Simulation summary

r²SCAN run on C1b MnAuSb finished: manganese 3d occupation number per atom = 5.4, centre of gravity of the occupied Mn 3d states with respect to the Fermi energy = -4.18 eV, gold 5d occupation number per atom = 9.6, centre of gravity of the occupied Au 5d states with respect to the Fermi energy = -6.22 eV, antimony 5s occupation number per atom = 1.8, centre of gravity of the occupied Sb 5s states with respect to the Fermi energy = -10.41 eV
r²SCAN+rVV10 run on C18H24N6NiS4 [C2] finished: carbon 2p occupation number per atom = 2.8, centre of gravity of the occupied C 2p states with respect to the top of the valence band = -5.86 eV, sulfur 3p occupation number per atom = 4.0, centre of gravity of the occupied S 3p states with respect to the top of the valence band = -3.50 eV
r²SCAN run on Ba3Pt2 [R-3c] finished: barium 5p occupation number per atom = 6.0, centre of gravity of the occupied Ba 5p states with respect to the Fermi energy = -13.92 eV, platinum 5d occupation number per atom = 9.6, centre of gravity of the occupied Pt 5d states with respect to the Fermi energy = -2.67 eV
r²SCAN run on Y5Pt2Au [I4/mcm] finished: yttrium 4d occupation number per atom = 2.0, centre of gravity of the occupied Y 4d states with respect to the Fermi energy = -2.15 eV, platinum 5d occupation number per atom = 8.9, centre of gravity of the occupied Pt 5d states with respect to the Fermi energy = -3.84 eV, gold 5d occupation number per atom = 9.6, centre of gravity of the occupied Au 5d states with respect to the Fermi energy = -4.83 eV
r²SCAN run on Na3Li2AlSi2O8 [Cmce] finished: aluminum 3p occupation number per atom = 0.7, centre of gravity of the occupied Al 3p states with respect to the top of the valence band = -4.04 eV, silicon 3p occupation number per atom = 0.9, centre of gravity of the occupied Si 3p states with respect to the top of the valence band = -3.63 eV, oxygen 2p occupation number per atom = 5.3, centre of gravity of the occupied O 2p states with respect to the top of the valence band = -2.16 eV
r²SCAN run on Pu(BH4)2 [R-3m] finished: plutonium 6d occupation number per atom = 1.3, centre of gravity of the occupied Pu 6d states with respect to the Fermi energy = -7.64 eV, plutonium 5f occupation number per atom = 5.9, centre of gravity of the occupied Pu 5f states with respect to the Fermi energy = -0.71 eV, boron 2p occupation number per atom = 2.6, centre of gravity of the occupied B 2p states with respect to the Fermi energy = -6.47 eV
r²SCAN run on BaAu3Zn2 [Cmcm] finished: barium 5p occupation number per atom = 6.0, centre of gravity of the occupied Ba 5p states with respect to the Fermi energy = -14.14 eV, gold 5d occupation number per atom = 9.8, centre of gravity of the occupied Au 5d states with respect to the Fermi energy = -4.76 eV, zinc 3d occupation number per atom = 10, centre of gravity of the occupied Zn 3d states with respect to the Fermi energy = -7.60 eV
r²SCAN+rVV10 run on La4CuTe3 [P2/c] finished: tellurium 5s occupation number per atom = 1.6, centre of gravity of the occupied Te 5s states with respect to the Fermi energy = -11.93 eV, tellurium 5p occupation number per atom = 4.4, centre of gravity of the occupied Te 5p states with respect to the Fermi energy = -3.67 eV
r²SCAN+rVV10 run on Cs3Ge2I4Br3 [Immm] finished: cesium 5p occupation number per atom = 6.0, centre of gravity of the occupied Cs 5p states with respect to the top of the valence band = -8.42 eV, germanium 4s occupation number per atom = 1.9, centre of gravity of the occupied Ge 4s states with respect to the top of the valence band = -7.21 eV, germanium 4p occupation number per atom = 1.8, iodine 5p occupation number per atom = 5.4
r²SCAN run on ScTi2Al3 [Imma] finished: scandium 3d occupation number per atom = 2.0, centre of gravity of the occupied Sc 3d states with respect to the Fermi energy = -1.70 eV, titanium 3d occupation number per atom = 2.9, centre of gravity of the occupied Ti 3d states with respect to the Fermi energy = -1.42 eV, aluminum 3p occupation number per atom = 2.4, centre of gravity of the occupied Al 3p states with respect to the Fermi energy = -2.85 eV
r²SCAN run on Ca3AlP3 [Pnma] finished: aluminum 3p occupation number per atom = 2.0, phosphorus 3p occupation number per atom = 4.6, centre of gravity of the occupied P 3p states with respect to the top of the valence band = -1.75 eV
r²SCAN run on TaFeCoZn [F-43m] finished: tantalum 5d occupation number per atom = 4.4, centre of gravity of the occupied Ta 5d states with respect to the Fermi energy = -2.52 eV, iron 3d occupation number per atom = 6.9, centre of gravity of the occupied Fe 3d states with respect to the Fermi energy = -1.87 eV, cobalt 3d occupation number per atom = 7.8, centre of gravity of the occupied Co 3d states with respect to the Fermi energy = -2.20 eV
r²SCAN run on La8RhZn2 [C2/m] finished: lanthanum 5d occupation number per atom = 2.4, centre of gravity of the occupied La 5d states with respect to the Fermi energy = -1.23 eV, lanthanum 4f occupation number per atom = 0.1, centre of gravity of the occupied La 4f states with respect to the Fermi energy = -1.02 eV, rhodium 4d occupation number per atom = 8.3, centre of gravity of the occupied Rh 4d states with respect to the Fermi energy = -2.53 eV
r²SCAN run on Y2GeO5 [C2/c] finished: oxygen 2p occupation number per atom = 5.0, centre of gravity of the occupied O 2p states with respect to the top of the valence band = -1.73 eV
r²SCAN+rVV10 run on C7H3KN2O6 [C2/c] finished: nitrogen 2p occupation number per atom = 1.8, centre of gravity of the occupied N 2p states with respect to the top of the valence band = -7.98 eV, hydrogen 1s occupation number per atom = 0.6, centre of gravity of the occupied H 1s states with respect to the top of the valence band = -5.80 eV
r²SCAN+rVV10 run on Ag3SnTe3 [R-3] finished: silver 4d occupation number per atom = 9.9, centre of gravity of the occupied Ag 4d states with respect to the Fermi energy = -4.27 eV, tin 5s occupation number per atom = 1.7, centre of gravity of the occupied Sn 5s states with respect to the Fermi energy = -6.41 eV, tin 5p occupation number per atom = 2.0, tellurium 5s occupation number per atom = 1.8
r²SCAN+rVV10 run on PbUBr6 [C2/c] finished: bromine 4p occupation number per atom = 5.2, centre of gravity of the occupied Br 4p states with respect to the top of the valence band = -2.48 eV
r²SCAN run on Ta3VRu2 [Cmmm] finished: tantalum 5d occupation number per atom = 3.9, centre of gravity of the occupied Ta 5d states with respect to the Fermi energy = -2.97 eV, vanadium 3d occupation number per atom = 4.0, centre of gravity of the occupied V 3d states with respect to the Fermi energy = -1.46 eV, ruthenium 4d occupation number per atom = 7.3, centre of gravity of the occupied Ru 4d states with respect to the Fermi energy = -3.52 eV
r²SCAN run on MnFe14Co [Cmmm] finished: manganese 3d occupation number per atom = 5.8, centre of gravity of the occupied Mn 3d states with respect to the Fermi energy = -2.08 eV, iron 3d occupation number per atom = 6.8, centre of gravity of the occupied Fe 3d states with respect to the Fermi energy = -2.38 eV, cobalt 3d occupation number per atom = 7.8, centre of gravity of the occupied Co 3d states with respect to the Fermi energy = -2.51 eV
r²SCAN run on CuAu6Al [Cmmm] finished: copper 3d occupation number per atom = 9.8, centre of gravity of the occupied Cu 3d states with respect to the Fermi energy = -2.34 eV, gold 5d occupation number per atom = 9.7, centre of gravity of the occupied Au 5d states with respect to the Fermi energy = -4.78 eV, aluminum 3p occupation number per atom = 2.6, centre of gravity of the occupied Al 3p states with respect to the Fermi energy = -4.45 eV
r²SCAN run on Fe2RuPt8 [C2/m] finished: iron 3d occupation number per atom = 6.4, centre of gravity of the occupied Fe 3d states with respect to the Fermi energy = -3.86 eV, ruthenium 4d occupation number per atom = 7.1, centre of gravity of the occupied Ru 4d states with respect to the Fermi energy = -2.92 eV, platinum 5d occupation number per atom = 9.0, centre of gravity of the occupied Pt 5d states with respect to the Fermi energy = -3.57 eV
r²SCAN+rVV10 run on fangite (Tl3AsS4) finished: sulfur 3p occupation number per atom = 4.5, centre of gravity of the occupied S 3p states with respect to the top of the valence band = -2.30 eV
r²SCAN run on Tb3CuAl3Ge2 [P-62m] finished: terbium 5d occupation number per atom = 2.3, centre of gravity of the occupied Tb 5d states with respect to the Fermi energy = -2.56 eV, copper 3d occupation number per atom = 9.7, centre of gravity of the occupied Cu 3d states with respect to the Fermi energy = -3.85 eV, aluminum 3p occupation number per atom = 2.2, centre of gravity of the occupied Al 3p states with respect to the Fermi energy = -3.36 eV
r²SCAN run on Ti6BBi2 [P-62m] finished: bismuth 6p occupation number per atom = 3.8, centre of gravity of the occupied Bi 6p states with respect to the Fermi energy = -3.82 eV
r²SCAN run on TiNiIrAl [F-43m] finished: aluminum 3p occupation number per atom = 2.6, centre of gravity of the occupied Al 3p states with respect to the top of the valence band = -4.00 eV
r²SCAN run on Cs5Rb3F8 [R-3m] finished: cesium 5p occupation number per atom = 5.9, centre of gravity of the occupied Cs 5p states with respect to the top of the valence band = -5.39 eV, rubidium 4p occupation number per atom = 6.0, centre of gravity of the occupied Rb 4p states with respect to the top of the valence band = -7.77 eV, fluorine 2p occupation number per atom = 5.9, centre of gravity of the occupied F 2p states with respect to the top of the valence band = -0.52 eV
r²SCAN+rVV10 run on Cs2AuF [Pnma] finished: cesium 5p occupation number per atom = 5.9, centre of gravity of the occupied Cs 5p states with respect to the top of the valence band = -7.29 eV, gold 5d occupation number per atom = 10, centre of gravity of the occupied Au 5d states with respect to the top of the valence band = -1.10 eV, fluorine 2p occupation number per atom = 5.8, centre of gravity of the occupied F 2p states with respect to the top of the valence band = -2.22 eV
r²SCAN run on CaSc3In4 [R-3m] finished: scandium 3d occupation number per atom = 1.9, centre of gravity of the occupied Sc 3d states with respect to the Fermi energy = -1.66 eV, indium 5s occupation number per atom = 1.3, centre of gravity of the occupied In 5s states with respect to the Fermi energy = -5.93 eV, indium 5p occupation number per atom = 2.5, centre of gravity of the occupied In 5p states with respect to the Fermi energy = -2.48 eV
r²SCAN run on LiAc4RhO8 [Cmmm] finished: oxygen 2p occupation number per atom = 4.7, centre of gravity of the occupied O 2p states with respect to the top of the valence band = -2.26 eV
r²SCAN+rVV10 run on C2H8Fe2N8O7S4 [P-1] finished: nitrogen 2p occupation number per atom = 3.5, centre of gravity of the occupied N 2p states with respect to the top of the valence band = -6.31 eV, hydrogen 1s occupation number per atom = 0.5, centre of gravity of the occupied H 1s states with respect to the top of the valence band = -8.59 eV, sulfur 3p occupation number per atom = 3.7, centre of gravity of the occupied S 3p states with respect to the top of the valence band = -3.03 eV
r²SCAN run on C15 HfNi2 [Fd-3m] finished: hafnium 5d occupation number per atom = 3.2, centre of gravity of the occupied Hf 5d states with respect to the Fermi energy = -2.92 eV, nickel 3d occupation number per atom = 8.8, centre of gravity of the occupied Ni 3d states with respect to the Fermi energy = -2.37 eV
r²SCAN run on YTiP [P4/nmm] finished: yttrium 4d occupation number per atom = 2.2, centre of gravity of the occupied Y 4d states with respect to the Fermi energy = -2.33 eV, titanium 3d occupation number per atom = 3.0, centre of gravity of the occupied Ti 3d states with respect to the Fermi energy = -1.46 eV, phosphorus 3p occupation number per atom = 3.9, centre of gravity of the occupied P 3p states with respect to the Fermi energy = -3.87 eV